Q: What does optB88-vdW give for monoclinic SrC$_2$ (-3% [001] uniaxial strain) (remark: doubtful)?
A: The harmonic mean of the directional hole effective masses is 5.385 mₑ.

In experiments on unstrained Cu2S (γ), the hole mass is 1.7 m_e (300 K).
Task: estimate the DFT (PBEsol) result for Cu$_2$S (space group P4$_3$2$_1$2) (-1% [110] uniaxial strain) (remark: doubtful).
Answer: harmonic mean of the directional hole effective masses 0.944 mₑ

Task: estimate the LAK result for AlB$_2$N$_3$ (space group Fmm2).
Answer: harmonic mean of the directional hole effective masses 1.127 mₑ

Task: estimate the WC result for ordered Ge$_{0.5}$Si$_{0.5}$O$_2$ (space group I4$_1$md).
Answer: harmonic mean of the directional hole effective masses 1.261 mₑ

Task: estimate the RPBE result for Na$_6$AsPO$_8$ (space group P23) (at 5 GPa) (remark: doubtful).
Answer: harmonic mean of the directional hole effective masses 4.363 mₑ

Q: What does DFT (PBEsol) give for ordered Cd$_{0.5}$Zn$_{0.5}$S (space group P-4m2)?
A: The harmonic mean of the directional hole effective masses is 0.328 mₑ.

Q: What does DFT (PBEsol) give for cubic perovskite GeTiO$_3$ (remark: doubtful)?
A: The harmonic mean of the directional hole effective masses is 1.433 mₑ.

Q: What does optB88-vdW give for ordered Mg$_{0.75}$Zn$_{0.25}$Se (space group P4/mmm)?
A: The harmonic mean of the directional hole effective masses is 0.523 mₑ, the Hill-averaged shear modulus G$_H$ is 41.88 GPa, the Hill Young's modulus E$_H$ is 102.4 GPa, the elastic stiffness coefficient c$_{11}$ is 116.7 GPa and the elastic stiffness coefficient c$_{12}$ is 27.96 GPa.